With DFT-r2SCAN, we obtain for the (010) face of ordered Cs₀.₅K₀.₅PtO₂ (Amm2, No. 38) (10.2 Å slab) a surface energy of 0.15 J/m2.
With DFT-PBEsol, we obtain for the (10-10) surface of Hf2Si (P-62m) (18.8 Å film) a work function of 3.92 eV.
With WC, we obtain for the (110) face of La₃Pd₂Au₃ (Cmcm, No. 63) (7.7 Å slab) a work function of 2.65 eV.
Calculations on AgPdPb₈ (C222, No. 21) with OFR2 yield a density of states within about 0.4 eV of the Fermi level of 0.480 states/eV per atom.